Calculated properties

Calculations on Cu4Mg4NiO9 [C2/m] with HSE06 yield a calculated energy gap of 3.00 eV. With r2SCAN, we obtain for Pd2PtAl6 [P1] a calculated energy gap of 0.00 eV.